Calculated properties

Task: estimate the r2SCAN meta-GGA result for orthorhombic Ca<sub>2</sub>SnZn [Amm2].
Answer: cell volume per atom 28.6 Å^3/atom

Q: What does r2SCAN meta-GGA give for tetragonal Al<sub>2</sub>AuCu<sub>2</sub>PtSc<sub>2</sub> [P-4m2]?
A: The cell volume per atom is 15.8 Å^3/atom.

Task: estimate the r2SCAN meta-GGA result for trigonal NbNiP<sub>8</sub> [P-31c].
Answer: cell volume per atom 15.3 Å^3/atom

Task: estimate the r2SCAN meta-GGA result for orthorhombic Au<sub>3</sub>Ba<sub>8</sub>Ir [C222].
Answer: cell volume per atom 48.3 Å^3/atom

Task: estimate the r2SCAN+rVV10 result for tetragonal CuGaHg<sub>2</sub>Te<sub>4</sub> [I-42m].
Answer: cell volume per atom 30.6 Å^3/atom

Task: estimate the r2SCAN meta-GGA result for cubic CaRh<sub>2</sub>Y [Fm-3m].
Answer: cell volume per atom 19.6 Å^3/atom

Q: What does r2SCAN meta-GGA give for monoclinic H<sub>2</sub>K<sub>3</sub>O<sub>6</sub>Os [P2<sub>1</sub>/m]?
A: The cell volume per atom is 14.5 Å^3/atom.

Task: estimate the r2SCAN meta-GGA result for orthorhombic Al<sub>3</sub>Y<sub>2</sub>Zn [Fmmm].
Answer: cell volume per atom 20.9 Å^3/atom

Q: What does r2SCAN meta-GGA give for orthorhombic Al<sub>4</sub>AuPdY<sub>2</sub> [Amm2]?
A: The cell volume per atom is 19.1 Å^3/atom.

Q: What does r2SCAN meta-GGA give for orthorhombic PtRu<sub>6</sub>Ta<sub>5</sub> [Immm]?
A: The cell volume per atom is 15.5 Å^3/atom.

Q: What does r2SCAN meta-GGA give for tetragonal CuPd<sub>9</sub>Y<sub>2</sub> [P4/mmm]?
A: The cell volume per atom is 16.2 Å^3/atom.

Q: What does r2SCAN meta-GGA give for LaAgAuSn [F-43m]?
A: The cell volume per atom is 23.5 Å^3/atom.

Q: What does r2SCAN meta-GGA give for tetragonal MgMn<sub>2</sub>Ni<sub>9</sub> [P4/mmm]?
A: The cell volume per atom is 11.3 Å^3/atom.

Task: estimate the r2SCAN+U result for cubic CdF<sub>6</sub>U [Fm-3m].
Answer: cell volume per atom 21.4 Å^3/atom

Q: What does r2SCAN meta-GGA give for tetragonal Cr<sub>5</sub>Ga<sub>2</sub>Ti [P-4m2]?
A: The cell volume per atom is 14.4 Å^3/atom.

Task: estimate the r2SCAN+U result for trigonal Br<sub>6</sub>CsGaNp [P312].
Answer: cell volume per atom 44.3 Å^3/atom